{"compound": "polar orthorhombic (Pca21) ZrO2 with Ge on 3.12% of the cation sites and uncompensated vacancies on 1.56% of the O sites", "system": "stress-free, one quasi-random Zr31GeO63 cell, uniform polarization reversal with oxygen crossing the cation planes, through Pbcm", "method": "HSE06 on r²SCAN+rVV10 geometries", "remark": "not checked against measurements", "polarization switching barrier [meV per formula unit]": 157.4}
{"compound": "H_i in a-In-Ga-O (In:Ga = 2:1)", "system": "180-atom model no. 6, E_F = E_CBM, chemical potential from ½H2", "method": "HISS", "remark": "a learned potential made the glass; the activation energy is too high, to judge by measurements", "formation plus migration energy for long-range diffusion, from the lowest-energy site, charge state +1 [eV]": 0.52}
{"compound": "InF3(01-12)", "system": "reaction In* + F* + HCl(g) → InCl* + HF(g) at a top In atom (originally bonded to 6 F), A = 1.17 nm² per surface cell", "method": "ωB97M-V//r²SCAN+rVV10", "remark": "not checked against measurements", "ΔE_uptake of the ligand [eV]": -0.33}
{"compound": "clean Ru(0001)", "system": "NH3 adsorbed on a full inhibitor layer of (dimethylamino)trimethylsilane (bound by SiMe3(NMe2) → SiC5H14N* + ½ H2; 1.9 per nm²), slab cell with a surface area of 1.57 nm²", "method": "transition-state theory on rev-vdW-DF2//r²SCAN+rVV10", "remark": "r2SCAN+rVV10 missed its lab check on layers' densities and losses", "activation energy of non-dissociative desorption at 250 °C (Arrhenius) [eV]": 0.55, "log10 k_des (k_des in s⁻¹) for desorption of the intact molecule at 150 °C": 9.8, "log10 k_des (k_des in s⁻¹) for desorption of the intact molecule at 250 °C": 11.1, "log10 k_des (k_des in s⁻¹) for desorption of the intact molecule at 350 °C": 11.9, "log10 k_des (k_des in s⁻¹) for desorption of the intact molecule at 450 °C": 12.5}
{"compound": "L21 AlCu2Zr", "method": "r²SCAN", "remark": "not checked against measurements", "square of the Drude plasma energy, (ħω_p)² [eV²]": 30.0}
{"compound": "θ-Al2Cu", "space_group": "#140", "system": "Pt(Al) center", "method": "RPBE", "remark": "not checked against measurements", "lowest eigenvalue of the elastic dipole tensor (positive for lattice expansion) [eV]": -5.1, "P_2, elastic dipole tensor eigenvalue with P_1 ≤ P_2 ≤ P_3 (positive for expansion) [eV]": -1.3, "elastic dipole tensor, max. principal value (> 0 for expansion) [eV]": 1.5}
{"compound": "hydrogenated amorphous silicon carbonitride (SiCN:H) with 39% H (modelled as Si36N22C28H54)", "system": "reaction Si-CH3 + H2 → Si-H + CH4 of one molecule with one Si-CH3 bond, at one 1.88 Å bond picked as typical, with the attacked Si bonded to 4 C, and the leaving C to 3 H and 1 Si at angles of 107°, 113° and 115° to the bond", "method": "rev-vdW-DF2 on r²SCAN+rVV10 geometries", "remark": "barely checked against measurements; the glass is a bond-switching model; other bonds change too; probably about 0.2 eV too low, to judge by coupled cluster on molecules", "reaction barrier measured from the free molecule and the empty glass [eV]": 2.89, "E_a (from the molecule's lowest state next to the bond) [eV]": 3.03}
{"compound": "La10Si8O3", "space_group": "P6/mmm", "system": "r2SCAN structure", "method": "PBEsol + Boltzmann transport with a constant mean free path", "remark": "the same calculation in r2SCAN missed its lab check", "weak-field ordinary Hall coefficient at 295 K with the magnetic field along the a axis [×10⁻¹⁰ m³/C]": -1.93, "295 K low-field ordinary Hall coefficient (B along c, electrons negative, holes positive) [×10⁻¹⁰ m³/C]": 0.786, "direction-averaged ordinary low-field Hall coefficient R_H at 295 K (negative for electrons) [×10⁻¹⁰ m³/C]": -1.02}
{"compound": "OH-terminated amorphous TiO2 (4.1 OH nm⁻²)", "system": "reaction MoCl5 → MoCl4* + Cl* at a full inhibitor layer of ethanol (bound by EtOH + OH* → C2H5O* + H2O; 4.1 per nm²), less one molecule per cell,, slab cell with a surface area of 1.46 nm²", "method": "r²SCAN+rVV10", "remark": "not checked against measurements; one patch of a glass that a learned potential made", "reaction energy to the adsorbed products, relative to the separated reactants [eV]": -2.08}
{"compound": "CH3C(C)C(CH2)CH2* on Al-terminated RuAl(100)", "method": "RPBE//rev-vdW-DF2", "remark": "the same calculation in rev-vdW-DF2 missed its lab check", "formation energy relative to CH4(g) and H2(g) [eV]": 8.04}
{"compound": "clean W(110)", "system": "reaction HfCl4 → HfCl3* + Cl* at a full inhibitor layer of CF3COOH (bound by CF3COOH → C2OF3* + O* + ½ H2; 3.4 per nm²), slab cell with a surface area of 1.48 nm²", "method": "r²SCAN+rVV10", "remark": "not checked against measurements; from a constrained structure, not a true saddle", "apparent barrier (transition state vs. separated reactants) [eV]": -1.26, "activation barrier from the adsorbed state [eV]": 0.01, "transition-state energy difference between the inhibited and uninhibited surfaces (inhibited − uninhibited, each at its best site) [eV]": 1.77}
{"compound": "hydroxylated monoclinic HfO2(-111) surface (2.3 terminal OH/nm², 2.3 bridging OH/nm²)", "system": "Hf atom (bonded to O and 11 C, and to O of the surface) of intact adsorbed Hf(MeCp)2Me(OMe), 0.76 nm⁻² coverage", "method": "r²SCAN ΔSCF on r²SCAN+rVV10 geometries", "remark": "not checked against measurements; less sure for a transition metal in a compound", "core-level Hf 4f7/2 binding-energy shift (relative to Hf bonded to O and 11 C in gaseous Hf(MeCp)2Me(OMe)) [eV]": 0.23, "initial-state part of the Hf 4f7/2 shift (relative to Hf bonded to O and 11 C in gaseous Hf(MeCp)2Me(OMe)) [eV]": 1.24, "final-state (screening) part of the Hf 4f7/2 shift (relative to Hf bonded to O and 11 C in gaseous Hf(MeCp)2Me(OMe)) [eV]": -1.01}
{"compound": "4H-CSi", "system": "Ni(i) center, 4H polytype, charge +2, spin 1, about C3v symmetry, nucleus: C with 4 Si at 1.91 to 1.95 Å and 1 Ni at 2.26 Å, 2.26 Å from the atom with the most spin, mean of 3 alike", "method": "HSE06", "smallest-magnitude principal component of the carbon-13 HFC tensor [MHz]": 16.6, "¹³C hyperfine principal value A_2 (intermediate in magnitude) [MHz]": 16.8, "A(¹³C) principal value (largest in magnitude) [MHz]": 32.8, "core polarisation term of the ¹³C isotropic HFCC [MHz]": -4.56}
{"compound": "beta-N4Si3", "system": "B(Si) center, q = -1, point group Cs", "method": "HSE06 at r²SCAN's lattice", "⟨d(B–N)⟩ over 4 N neighbors of the defect B [Å]": 1.617}
{"compound": "gas-phase dissociative electron attachment e⁻ + SnH3(OMe) → SnH2(OMe) + H⁻", "method": "B2GP-PLYP-D3(BJ)//ωB97X-D3(BJ)", "remark": "not checked against measurements", "thermochemical reaction threshold ΔE(0 K) [eV]": 2.55}
{"compound": "adsorbed HfCl3 on the silicon-terminated (210) surface of HfSi (indexed with b < c < a)", "method": "r²SCAN+rVV10//rev-vdW-DF2", "remark": "the same calculation in rev-vdW-DF2 missed its lab check", "adsorption energy ΔE_ads (exothermic negative) [eV]": -4.02, "energy of formation from Hf(s), HCl(g) and H2(g) [eV]": -6.83}
{"compound": "a-InGaZnO (In:Ga:Zn = 4:2:3)", "system": "O atom (bonded to 3 In; 2.79 Å from the defect) at interstitial H (charge -1; as a hydroxyl; nearest metals Zn at 2.4 Å, In at 2.6 Å, In at 2.6 Å, In at 3.0 Å and In at 3.0 Å)", "method": "HSE06 on r²SCAN geometries", "remark": "such values missed their lab check; a learned potential made the glass; it may ionize in a larger cell; metals trap two of the electrons, and in HSE06 such forms are almost never as stable as charge +1; includes a lasting rearrangement of the glass", "NQCC C_Q for ¹⁷O [MHz]": 5.82}
{"compound": "gaseous In(NMe2)2", "system": "name: bis(dimethylamido)indium", "method": "binary-encounter-Bethe (BEB) theory on Hartree-Fock orbitals with an ωB97M-V threshold", "remark": "not checked against measurements; its ionization threshold is unsure", "total EI cross section (50 eV) [Å²]": 18.7, "total EI cross section (70 eV) [Å²]": 19.9, "total EI cross section (100 eV) [Å²]": 19.5, "total EI cross section (200 eV) [Å²]": 15.7, "total EI cross section (500 eV) [Å²]": 9.38, "total EI cross section (1000 eV) [Å²]": 5.74}
{"compound": "Pt(CH2CHCH2)(CH2CHCH)* → Pt(CH2CHCH2)* + CH2CHCH* step on the Si-terminated PtSi(011) surface, indexed with b < a < c", "method": "RPBE//rev-vdW-DF2", "remark": "the barrier may be far too high, as the path may not begin at the reactant's lowest pose; DFT didn't follow the whole path", "energy barrier for the surface reaction from the adsorbed initial state [eV]": 0.78}
{"compound": "polar Pca2₁ phase of ZrO2 with 3.12 cat.% Ca and compensating vacancies on 1.56% of O sites", "system": "(001) thin film, in-plane biaxial strain -2%, one Zr31CaO63 quasirandom supercell, homogeneous ferroelectric switching along the polar/spacer layer-exchange path", "method": "r²SCAN", "remark": "the same calculation in r2SCAN+rVV10 missed its lab check; real films switch at far lower fields", "intrinsic coercive field from the maximum slope of the switching path, forward [MV/cm]": 8.1, "intrinsic E_c from the steepest slope of the path (backward) [MV/cm]": 7.0}
{"compound": "dried a-SiO2 with strained, exposed Si sites and 1.4 free OH/nm²", "system": "reaction O-H* + SiHCl3 → O-SiHCl2* + HCl, 1.45 nm² supercell, gas pressure 10 Pa", "method": "transition-state theory on HSE06-D3(BJ)//r²SCAN+rVV10", "remark": "r2SCAN+rVV10 missed its lab check on sticking probabilities; a higher saddle may lie on the way; one patch of a glass that a learned potential made; the slab has a lower form; with estimated vibrations", "base-10 logarithm of the per-site net rate in s⁻¹ at 150 °C, assuming no competing reactions": -4.1, "base-10 logarithm of the per-site net rate in s⁻¹ at 250 °C, assuming no competing reactions": -3.4, "base-10 logarithm of the per-site net rate in s⁻¹ at 350 °C, assuming no competing reactions": -2.9, "base-10 logarithm of the per-site net rate in s⁻¹ at 450 °C, assuming no competing reactions": -2.5}
{"compound": "third transition state in the aqueous cleavage of the Si-N bond of Si(NH2)3-N(CH3)SiH3 (a cluster model of SiCN) by F⁻", "system": "3 further explicit waters, etchant at 1 mol/L, associative path; at this point: Si-N breaks", "method": "ωB97M-V/SMD//B3LYP-D4", "Si-N Wiberg bond order (bond to the leaving group)": 0.12, "IAO partial charge of the central Si [e]": 1.82, "leaving N atom charge (IAO) [e]": -0.84}
{"compound": "diamond-cubic Ge", "system": "Li(Ge) center, q = -3, Li displaced from the lattice site on relaxation, similar to a vacancy–interstitial complex", "method": "PBEsol (partly with r²SCAN force constants) + T-matrix", "remark": "not checked against measurements; rough, as its electronic state depends on the k-points; the host's gap nearly or wholly closes in this functional; rough, as a distortion around the defect is nearly unstable; the force constants are rough; sensitive to a small gap between the defect's levels", "frequency of resonant phonon scattering [THz]": 1.2}
{"compound": "clean Cu(111)", "system": "reaction Zr(NMe2)4 → C8H23N4Zr* + H* (by C-H scission; Zr(NMe2)4 = tetrakis(dimethylamido)zirconium) at a full inhibitor layer of acetic acid (bound by AcOH → C2H3O2* + ½ H2; 6.7 per nm²), less one molecule per cell,, 1.48 nm² supercell, gas pressure 10 Pa", "method": "transition-state theory on optB88-vdW//r²SCAN+rVV10", "remark": "not checked against measurements; an unconfirmed saddle; the inhibitors move aside, over an unknown barrier; with estimated vibrations", "Arrhenius activation energy at 250 °C, relative to the adsorbed state [eV]": 0.30, "log10 of the first-order rate constant for reaction of the adsorbed species, in s⁻¹, at 250 °C": 7.8, "log10 of the rate constant of the reverse reaction in s⁻¹ at 250 °C": 6.5, "log10 of the reaction probability per impingement at T = 250 °C": -2.7}
{"compound": "Cl-loss channel forming HfHCl⁻ in DEA to gaseous HfHCl2", "method": "CCSD(T)//ωB97X-D3(BJ)", "remark": "not checked against measurements", "thermochemical reaction threshold ΔE(0 K) [eV]": 4.27}
{"compound": "OH⁻-induced cleavage in water of the Si-Cl bond of Si(OSiH3)3-Cl (a model cluster for SiO2 containing Cl residues)", "system": "reactants plus 3 explicit H2O, etchant conc. 1 M, direct non-adduct route", "method": "PBE0-D3(BJ)/SMD//B3LYP-D4", "remark": "this method missed its lab check; the change with temperature is unreliable", "log10 of the reaction rate per bond in 1/s from the Eyring equation at 80 °C with 1 M etchant": 2.8}
{"compound": "gas-phase reaction InMe2(SiH3) → InMe2 + SiH3", "method": "a collision-limit estimate on ωB97M-V//PBE0-D3(BJ)", "remark": "not checked against measurements", "log10 of an upper bound on the high-pressure rate constant in s⁻¹ at 200 °C": -11.9, "log10 of an upper bound on the high-pressure rate constant in s⁻¹ at 300 °C": -6.8, "log10 of an upper bound on the high-pressure rate constant in s⁻¹ at 400 °C": -3.2}
{"compound": "otherwise H-covered Si(001) with a (2×1) reconstruction", "system": "reaction SiH2Cl* → SiH* + HCl(g) (elimination from an adsorbed fragment; the group's Cl leaves with one of its own H atoms) at the two atoms of one dimer (Si-SiH2Cl and Si-H), lateral cell area of 2.36 nm²", "method": "HSE06-D3(BJ)//r²SCAN+rVV10", "remark": "not checked against measurements", "activation energy relative to the initial point of the path [eV]": 2.91, "reverse reaction barrier relative to the adsorbed product state [eV]": 0.38}
{"compound": "gas-phase dissociative electron attachment e⁻ + Ir(hfac)(C2H4)2 → Ir(C2H4)2 + hfac⁻", "system": "hfac: hexafluoroacetylacetonato", "method": "ωB97M-V//ωB97X-D3(BJ)", "remark": "not checked against measurements", "thermochemical reaction threshold ΔE(0 K) [eV]": 0.00}
{"compound": "gas-phase dissociation Si(nBu)Cl3 → SiCl3 + nBu", "method": "PBE0-D3(BJ)//ωB97X-D3(BJ)", "remark": "not checked against measurements", "bond dissociation energy D_0 [eV]": 3.74}
{"compound": "O vacancy in the interfacial region between Al2O3 and the As-terminated In0.5Ga0.5As(001) substrate", "system": "1.0 Å into the amorphous Al2O3 from interface 1, the upper As-terminated (001) face of In0.5Ga0.5As against Al2O3, total charge +2, reaction: among the atoms of H in the O vacancy + H on a nearby anion, a step that breaks As-In, As-H, Al-H and Al-H and forms As-As, Al-O, O-Al, Al-O and H-H", "method": "r²SCAN", "remark": "one path at one site in one model; a more direct path may be much lower; may include a change elsewhere in the stack; only H's modes are counted; not checked against measurements", "change in forward barrier height due to zero-point energy, for hydrogen [eV]": -0.023, "ZPE correction to the forward barrier (D) [eV]": -0.016, "ZPVE correction to the reverse reaction barrier with H [eV]": -0.019, "change in reverse barrier height due to zero-point energy, D case [eV]": -0.013, "zero-point vibrational energy (ZPVE) correction to the energy of reaction, with H [eV]": -0.005, "reaction ZPE change, products minus reactants, with D [eV]": -0.003}
{"compound": "the gas-phase dissociative ionization e⁻ + RhCp(PF3) → Rh(PF3) + Cp⁺ + 2 e⁻", "method": "B2GP-PLYP-D3(BJ)//ωB97X-D3(BJ)", "remark": "not checked against measurements; a ground state's spin is unsure", "thermochemical reaction threshold ΔE(0 K) [eV]": 11.33}